Computed values

* scandium-doped wurtzite AlN (33.3% of cation sites), (0001) thin film under -2% biaxial strain, one quasirandom Al32Sc16N48 supercell, monodomain state: DFT (r2SCAN) (remark: not checked against measurements) elastic constant C11 331 GPa, elastic constant C12 161 GPa, elastic constant C13 135 GPa, elastic constant C33 268 GPa, elastic constant C44 88 GPa
* ZrO2:Te (Pca2₁, Te on 6.25% of cation sites), 0 GPa, Zr30Te2O64 quasirandom supercell, single configuration, single domain, 1-axis on the long axis, 3-axis on the polarization vector as defined from cubic fluorite: DFT-LDA (remark: not checked against measurements) elastic constant C11 385 GPa, elastic constant C22 375 GPa, elastic constant C33 360 GPa, elastic constant C23 131 GPa, elastic constant C13 127 GPa, elastic constant C12 163 GPa